First-principles data

* Si(NH2)3-NH2 + H3PO4 reaction in water (Si–N bond breaking, silicon nitride cluster model), 1 M etchant, no further explicit water, associative path: LC-ωPBE-D3(BJ)/SMD//B3LYP-D4 (remark: this method missed its lab check; ωB97M-V's Si-N barriers are far below those from measured etch rates) ΔG‡ at 25 °C (maximum rise in G from the reactants or any prior minimum) 40.2 kJ mol⁻¹, per-bond log10 TST rate (rate in s⁻¹) for 1 M etchant at T = 25 °C 5.7
* inward hopping of S at the W (100) facet, 1.2 S/nm², surface → subsurface (2.15–4.3 Å), most stable sites: r2SCAN+rVV10 + harmonic transition-state theory on rescaled rev-vdW-DF2 geometries and vibrations (remark: not checked against measurements; the saddle leads to a state with a displaced host atom) log₁₀ rate constant (s⁻¹) at 200 °C -61.4, log₁₀ rate constant (s⁻¹) at 300 °C -48.6, log₁₀ rate constant (s⁻¹) at 400 °C -39.5
* α-aluminum(III) oxide, calcium–fluorine complex (Ca_Al–F_O), charge +2, spin 1, about C1 symmetry, nucleus: Al with 6 O at 1.80 to 2.04 Å, 6.44 Å from the atom with the most spin: HSE06 hybrid DFT ²⁷Al quadrupolar coupling constant 5.47 MHz, ηQ 0.32, atomic spin population (Voronoi partitioning) -0.007 electrons, local s-channel spin population (PAW-sphere projection) -0.002 electrons, Np↑ − Np↓ in the atom's PAW sphere -0.003 electrons, integrated d spin density inside the atomic PAW sphere -0.002 electrons
* amorphous In-Zn oxide (In:Zn = 2:1), O atom (bonded to 3 In and 1 Zn; 2.80 Å from the defect) at an O vacancy (charge +2; the missing O was bonded to 3 In; nearest metals In at 2.0 Å, In at 2.5 Å, In at 3.4 Å, In at 3.5 Å and In at 3.7 Å): HSE06 on r2SCAN geometries (remark: such values missed their lab check; a learned potential made the glass) oxygen-17 quadrupolar coupling C_Q 2.77 MHz
* cubic indium monophosphide [F-43m], carbon–vacancy complex (C_P–V_P), q = +2: r2SCAN meta-GGA net Bader charge of one indium atom located 1.7 Å from the centre of the defect 0.83 e, In Bader charge averaged over 2 atoms located 3.1 Å from the center of the defect 0.91 e, P Bader charge averaged over 2 atoms located 3.5 Å from the center of the defect -0.81 e, In Bader charge averaged over 2 atoms located 3.8 Å from the center of the defect 0.76 e, net Bader charge of one indium atom located 4.2 Å from the centre of the defect 0.88 e, net Bader charge of one phosphorus atom located 4.6 Å from the centre of the defect -0.82 e
* amorphous indium gallium oxide with an atomic In:Ga ratio of 1:5, Ga atom (neighbours O at 1.85, 1.92, 1.92 and 2.04 Å; H at 1.71 Å; nearest metal Ga at 2.91 Å; 1.71 Å from the defect) at interstitial H (charge -1; as H on metal; nearest metals Ga at 1.7 Å, In at 1.8 Å, Ga at 2.3 Å, In at 2.8 Å and Ga at 3.6 Å): r2SCAN meta-GGA (remark: not checked against measurements; a learned potential made the glass; usually not the lowest form at this charge; without the cell's charged background, about 0.2 eV higher per unit of positive charge; with the core hole its sign may differ) Ga 1s XPS binding energy shift (initial-state approximation) referenced to the mean of all Ga sites in the defect-free film 0.47 eV, defect-induced initial-state shift in the Ga 1s binding energy of the same atom 0.00 eV
* a single Ti adatom at a close-packed step of V(110): RPBE (remark: the same calculation in r2SCAN+rVV10 missed its lab check on metal adatoms; the program warned about an electronic state) adsorption energy of the adatom attached to the step from the lower terrace, free-atom reference (negative = bound) -5.060 eV
* α-cristobalite SiO2(101) with 4.9 single silanols per nm², reaction O-Si(SiCl3)Cl2* + H2O → O-SiCl2(OH)* + SiHCl3 (co-reactant's ligand exchange; following O-H* + Si2Cl6 → O-Si(SiCl3)Cl2* + HCl; the grafted Si is bonded to one O of the surface; SiCl3 = trichlorosilyl), 1.63 nm² cell: RPBE//r2SCAN+rVV10 (remark: not checked against measurements) binding energy of the reactant to the surface (negative if bound) -0.41 eV, reaction energy from separated reactants to separated products at the most favorable site found -1.41 eV
* AlCl3* dissociation to AlCl2* + Cl* on the RuAl(110) surface exposing both Al and Ru: optB88-vdW//rev-vdW-DF2 (remark: this method puts whole depositions too far uphill) ΔE_rxn (species adsorbed separately) 0.06 eV
* zinc-blende GaAs [F-43m], interstitial C, net spin 2 μB at charge 0 and 1 μB at charge -1: HSE06 + one-dimensional multiphonon theory (remark: the spin is unsure; one vibration describes it poorly; such values missed their lab check badly, and real capture can be far faster) direct non-radiative multiphonon capture cross-section for electrons at 300 K, defect initially in charge state 0 1.1e-16 cm², direct non-radiative multiphonon capture cross-section for electrons at 150 K, defect initially in charge state 0 1e-16 cm², direct non-radiative multiphonon capture cross-section for electrons at 450 K, defect initially in charge state 0 1e-16 cm², Cn (300 K, direct multiphonon capture, defect charge q = 0 before capture) 5.4e-09 cm³/s, apparent activation energy for thermally activated electron capture, from σn(T) near 300 K, capture at charge 0 0.00 eV
* reaction Pt(CH2CHCH2)2* + O* → Pt(CH2CHCH2)* + CH2CH(CH2)O* on the Pt(111) surface: r2SCAN+rVV10//rev-vdW-DF2 (remark: this method puts whole depositions too far uphill) ΔE_rxn (species adsorbed separately) 0.12 eV
* gaseous Pt(CO)3(NMe3)⁺, doublet, cation of: tricarbonyl(trimethylamine)platinum: ωB97X-D3(BJ) Hirshfeld atomic charge of Pt 0.31 e, least positive Hirshfeld partial charge among the CO ligands 0.11 e, most positive Hirshfeld fragment charge of any coordinated CO 0.12 e, Hirshfeld fragment charge of NMe3 0.35 e, Hirshfeld spin on Pt 0.47, lowest spin population on any one carbonyl ligand from Hirshfeld analysis 0.13
* dissociation of HfF2* into HfF* and F* on the Si-terminated HfSi(210) surface (lattice parameters b < c < a): r2SCAN+rVV10//rev-vdW-DF2 (remark: the same calculation in rev-vdW-DF2 missed its lab check; the barrier may be too low, as DFT didn't follow the whole path) energy barrier for the surface reaction from the adsorbed initial state 1.83 eV
* beta-gallium sesquioxide [C2/m], beryllium–fluorine complex (Be_Ga–F_O), charge 0, on the Ga site with 4 O at 1.84 to 1.87 Å and the O site with 3 Ga at 1.84 to 1.94 Å, atom: F with 2 Ga at 2.02 Å, 1 Be at 2.31 Å and 1 O at 2.59 Å, part of the defect: r2SCAN meta-GGA ground-state q_Bader(F) -0.80 e
* A-lanthanum sesquioxide, hafnium–vacancy complex (Hf_La–V_La), charge -2, on the O site with 4 La at 2.37 to 2.45 Å, atom: O with 1 Hf at 2.09 Å and 3 La at 2.48 to 2.72 Å, 2.1 Å from the defect: HSE06 ΔSCF on r2SCAN geometries (remark: such values missed their lab check) O 1s binding energy shift with respect to the corresponding site in the pristine bulk 0.13 eV, O 1s BE shift referenced to the mean over O sites in the pristine host -0.13 eV
* cubic yttrium sesquioxide [Ia-3], oxygen–oxygen complex (O_i–O_i), charge -1, spin 1/2, about C1 symmetry, nucleus: O with 1 O at 2.22 Å and 4 Y at 2.26 to 2.39 Å, part of the defect and with the most spin: r2SCAN on HSE06 geometries (remark: this charge is never the stable one) ¹⁷O quadrupole coupling constant -9.98 MHz, atomic spin population (Voronoi partitioning) 0.534 electrons
* wurtzite gallium mononitride, iron interstitial defect, N↑ − N↓ equivalent to 4 μB at q = +2 and 3 μB at q = +1: HSE06 hybrid DFT (remark: from an extrapolated curve; such barriers missed their lab check, and real ones can be far lower) classical thermal barrier for hole capture from the 1D configuration-coordinate model, starting charge state +1 0.68 eV
* reaction Co(iPr-amd)* + H* → Co* + HiPr-amd* on Co/Si-terminated CoSi2(110), HiPr-amd: N,N'-diisopropylacetamidine, iPr-amd: N,N'-diisopropylacetamidinate: harmonic transition-state theory on rev-vdW-DF2 (remark: this method missed its lab check on barriers) 200 °C forward rate constant per site at unit coverages, log10(k/s⁻¹) 3.3, 300 °C forward rate constant per site at unit coverages, log10(k/s⁻¹) 5.1, 400 °C forward rate constant per site at unit coverages, log10(k/s⁻¹) 6.4, log10 kb (s⁻¹ per site, unit coverages) at 300 °C 4.7
* AlP (F-43m) with Sn on 1.56% of the Al sites (3.8×10²⁰ cm⁻³), periodic array of neutral dopants, at the undoped r2SCAN lattice, no spin-orbit coupling: r2SCAN meta-GGA (remark: the same calculation in HSE06 missed its lab check) calculated band gap change of the undoped host at the same electron concentration in a jellium background -0.005 eV, electron optical mass in the jellium-doped pure host at equal carrier density 0.386 m0, bare plasma frequency ωp of the dopant-free host with equally many electrons in jellium 1.16 eV
* elementary step Al(CH2CHCH2)(C2H5)* + * → Al(CH2CHCH2)* + C2H5* on Al-terminated Ni2Al3(10-11): harmonic transition-state theory on optB88-vdW//rev-vdW-DF2 (remark: the same calculation in rev-vdW-DF2 missed its lab check on barriers; the saddle has no imaginary mode on a rigid slab; the barrier may be too low, as DFT didn't follow the whole path) log10 of the forward rate coefficient in s⁻¹ at 200 °C 4.8, log10 of the forward rate coefficient in s⁻¹ at 300 °C 6.5, log10 of the forward rate coefficient in s⁻¹ at 400 °C 7.6, log10 kb (s⁻¹ per site, unit coverages) at 300 °C 4.6
* polar orthorhombic (Pca21) Hf0.5Zr0.5O2, (101) film, -1% biaxial strain, Hf16Zr16O64 SQS cell, homogeneous polarization switching via the tetragonal phase: DFT (PBEsol) (remark: the same calculation in r2SCAN+rVV10 missed its lab check; real films switch at far lower fields) intrinsic coercive field from the maximum slope of the switching path, forward 14.3 MV/cm, backward intrinsic coercive field (maximum-slope estimate from the switching path) 14.4 MV/cm
* F-adsorbed Si(100) (θ = 13.5 F/nm², clean starting surface: p(2×2), buckled dimers), 1.18 nm² surface cell: r2SCAN+rVV10 (remark: a rebuilt layer, which a real surface needn't reach) number of back bonds broken in the simulation cell 7
* a-InGaZnO (In:Ga:Zn = 3:1:1), O atom (bonded to 3 In and 1 Zn; 2.97 Å from the defect) at an O vacancy with one H 4.0 Å away (charge -1; as H on metal; the missing O was bonded to 2 In and 2 Zn; the metals nearest to the vacant site are Ga at 1.6 Å, In at 1.6 Å, Zn at 2.1 Å, Ga at 3.2 Å and Zn at 3.4 Å): HSE06 on r2SCAN geometries (remark: such values missed their lab check; a learned potential made the glass; it may ionize in a larger cell; metals trap two of the electrons, and in HSE06 such forms are almost never as stable as charge +1) oxygen-17 quadrupolar coupling C_Q 3.04 MHz
* Ni substituting for Ru at the coincidence interface of RuAl(110) with Ta-terminated WC-type TaN(0001), 1 solute per 1.51 nm², 6:10 surface unit cell match, twist angle 24.7°, TaN strain 1.6% and -0.5%: r2SCAN meta-GGA (remark: not checked against measurements; an idealized interface, with no sites tried inside the TaN) lowest segregation energy, referenced to a substitutional site in bulk RuAl (negative values favour segregation) 0.03 eV